Computed values

Compound & Case & Method & Remark & Result \\
\hline
InGaZnO4 in non-crystalline form & reaction Ga-O + H2 → Ga-H + H-O of one molecule with one Ga-O bond, at one 1.84 Å bond picked for a low product, with the attacked Ga bonded to 4 O, and the leaving O to 2 Ga and 1 Zn at angles of 89° and 96° to the bond, with the molecule beside it, before it reacts & r²SCAN+rVV10 & a learned potential made the glass & QTAIM charge of the attacked Ga center 1.88 e; atoms-in-molecules (AIM) net charge of the leaving oxygen -1.29 e; Bader charge on the attacking H atom of the molecule -0.01 e; transferred-H Bader charge 0.00 e \\
Ga2O3 in non-crystalline form & reaction Ga-O + H2O → Ga-OH + H-O of one molecule with one Ga-O bond, with the unreacted molecule adjacent to a single typical 1.84 Å bond, target Ga 4-fold coordinated by O, leaving O 3-fold by Ga at 114° and 114° to the bond & r²SCAN+rVV10 & a learned potential made the glass; other bonds change too & QTAIM charge of the attacked Ga center 1.95 e; atoms-in-molecules (AIM) net charge of the leaving oxygen -1.30 e; Bader effective charge of the O atom originating from the molecule -1.30 e; transferred-H Bader charge 0.64 e \\